First-principles data

At the DFT-LDA level, CsHgS$_2$Tl (P2/c) (remark: doubtful: it includes the strain energy of another functional's geometry) shows a formation energy of -0.57 eV per atom.
According to vdW-DF2, NiAuPb2 (P-3m1) (-3.6% biaxial strain in the (10-10) plane) has a density of states within about 0.2 eV of the Fermi level of 0.608 states/eV per atom, a mean Fermi velocity of 6.540 10⁵ m/s and a mean in-plane stress, positive in tension of -2.158 GPa.
At the PET-OMat-S (machine-learned potential) level, Ir$_3$TaTi$_4$ (I4/mmm) shows a shear modulus (Hill average) of 73.38 GPa, a Young's modulus (Hill average) of 196.0 GPa, an elastic constant C11 of 304.5 GPa, an elastic constant C12 of 139.3 GPa, an elastic constant C13 of 148.2 GPa and an elastic constant C33 of 310.1 GPa.
According to GW (G0W0@PBEsol), CsKNa$_4$Rb$_2$Te$_4$ (I4mm) has a calculated smallest direct gap of 3.305 eV.